Formula  Space group  Case  Functional  Result
NaY2AgS4  Imma  -  r2SCAN  shortest Y–S bond length 2.74 Å; shortest Ag–S bond length 2.85 Å; shortest Na–S bond length 2.87 Å
Sr2ZnBi2  Ibam  -  r2SCAN+rVV10  incompressibility 37 GPa
CuSbOS  P4/nmm  -  r2SCAN  mean net atomic charge of Cu from Bader analysis 0.48 e; mean net atomic charge of Sb from Bader analysis 1.80 e; mean net atomic charge of O from Bader analysis -1.28 e; mean net atomic charge of S from Bader analysis -1.00 e
SrYCuS3  Pnma  -  r2SCAN  4d-projected electron count per Y site in the occupied bands 1.9; 3d-projected electron count per Cu site in the occupied bands 9.7; centroid of the occupied Cu 3d PDOS (E_VBM = 0) -1.84 eV; 3p-projected electron count per S site in the occupied bands 5.0; centroid of the occupied S 3p PDOS (E_VBM = 0) -2.92 eV
HoZnPO  R-3m  -  r2SCAN  mean net atomic charge of Ho from Bader analysis 2.08 e; mean net atomic charge of Zn from Bader analysis 0.65 e; mean net atomic charge of P from Bader analysis -1.31 e; mean net atomic charge of O from Bader analysis -1.42 e
Ca2Ni3Rh  R-3m  -  r2SCAN  3d-projected electron count per Ni site in the occupied bands 9.0; E_F-referenced center of mass of the occupied Ni 3d partial DOS -1.62 eV; 4d-projected electron count per Rh site in the occupied bands 8.7; E_F-referenced center of mass of the occupied Rh 4d partial DOS -2.36 eV
AcMgReO6  P312  -  r2SCAN  valence-band hole effective mass within the ab plane 4.7 m_0; effective hole mass along the crystallographic c axis 1.9 m_0
Ag7Au3Sb  P3m1  121Sb Mössbauer spectrum  r2SCAN  isomer shift at Sb nuclei (InSb standard) -1.14 mm/s; quadrupole coupling eQV_zz at the Sb site -2.19 mm/s; antimony electric field gradient (V_zz) 4.99 ×10²¹ V/m²; η of the EFG at Sb 0.00